Calculated properties

r²SCAN on HSE06 geometries gives Sb on Ga's site in zinc-blende GaP (F-43m) (charge -1, spin 1/2, about C3v symmetry) a total gallium spin population of 0.20 electrons, a total phosphorus spin population of 0.48 electrons and a total antimony spin population of 0.33 electrons.
PBEsol on HSE06 geometries predicts that a substitutional lithium impurity at the gallium site in monoclinic gallium oxide (defect charge +1, S = 3/2, Ga position (4 × O, d_avg = 1.84 Å), ~Cs point symmetry) (remark: the ground state is unsure) has a total gallium spin population of -0.05 electrons, a total lithium spin population of -0.01 electrons and a total oxygen spin population of 3.06 electrons.
DD-PBE0 on HSE06 geometries gives Ga on Zr's site next to Si on Zr's site in monoclinic ZrO2 (P21/c) (charge 0, spin 1/2, about C1 symmetry) (remark: a lower, rearranged state exists) a total gallium spin population of 0.00 electrons, a total oxygen spin population of 1.02 electrons, a total silicon spin population of -0.01 electrons and a total zirconium spin population of -0.02 electrons.
r²SCAN on HSE06 geometries gives ruthenium at an interstitial site in gallium nitride (Q = +1, S = 1/2, point group ~Cs) (remark: this charge is never the stable one) a total gallium spin population of 0.06 electrons, a total nitrogen spin population of 0.23 electrons and a total ruthenium spin population of 0.71 electrons.